{"formula": "underdense amorphous InGaZnO4 of density 5.53 g/cm³", "case": "O atom (bonded to 1 In, 1 Ga and 2 Zn; 3.45 Å from the defect) at an O vacancy holding one H (charge -1; as H on metal; the missing O was bonded to 2 In and 1 Ga; nearest metals In at 1.4 Å, In at 2.1 Å, Ga at 2.7 Å, Ga at 3.2 Å and Zn at 3.2 Å)", "xc": "LAK on r²SCAN geometries", "remark": "such values missed their lab check; a learned potential made the glass; it may ionize in a larger cell; metals trap two of the electrons, and in HSE06 such forms are almost never as stable as charge +1", "¹⁷O C_Q [MHz]": 3.08}